- TiNbCP [P-6m2]: r2SCAN meta-GGA electrons per atom (filled shells, Ti 3d) 2.8, band centre from the Fermi level (filled shells, Ti 3d) -2.94 eV, electrons per atom (filled shells, Nb 4d) 4.1, electrons per atom (filled shells, C 2p) 3.3, band centre from the Fermi level (filled shells, C 2p) -3.92 eV, electrons per atom (filled shells, P 3p) 3.7
- Ca2MgPd4Sn3 [P-4m2]: r2SCAN meta-GGA states at the Fermi level 0.50 per eV per atom
- LiGa(PO4)F [P-1]: r2SCAN meta-GGA distance to the next valence band 0.15 eV
- La8RuPd2C [P2/m]: r2SCAN meta-GGA field gradient Vzz (Ru) 3.58 ×10²¹ V/m², field gradient's asymmetry (Ru) 0.03, quadrupole coupling size (Ru) 39.8 MHz, highest NQR line (Ru) 11.9 MHz, field gradient Vzz (Pd) -8.80 ×10²¹ V/m², field gradient's asymmetry (Pd) 0.52
- Ta2SnB [P63/mmc]: r2SCAN meta-GGA electrons per atom (filled shells, B 2p) 2.6, band centre from the Fermi level (filled shells, B 2p) -3.65 eV
- C18H10N4 [C2/c]: r2SCAN+rVV10 energy of formation 0.2 eV/atom
- Ag4Se2S [C2/m]: r2SCAN meta-GGA energy of formation -0.1 eV/atom
- C16H13NO5 [P-1]: r2SCAN+rVV10 mean Bader basin volume (C) 9.6 Å³, mean Bader basin volume (H) 6.0 Å³, mean Bader basin volume (O) 15.9 Å³, mean Bader basin volume (N) 6.6 Å³
- Ba2MgPd4Bi3 [P-4m2]: r2SCAN+rVV10 reflectance (450 nm) 34 %, reflectance (550 nm) 47 %, reflectance (633 nm) 56 %, reflectance (650 nm) 56 %
- Y2Zn16Al [R3m]: r2SCAN meta-GGA plasma frequency 4.29 eV, rms Fermi velocity 7.82 ×10⁵ m/s, resistivity times mean free path 22.1 ×10⁻¹⁶ Ω m², lowest plasma frequency 4.08 eV, highest plasma frequency 4.69 eV, resistivity times mean free path along best axis 19.4 ×10⁻¹⁶ Ω m²
- CaAlAtO6 [P-31c]: r2SCAN meta-GGA volume 13 Å³/atom
- Rb3Tm2PuS6 [C2/m]: r2SCAN+rVV10 hole mass (along a) 35 m_e, hole mass (along b) 42 m_e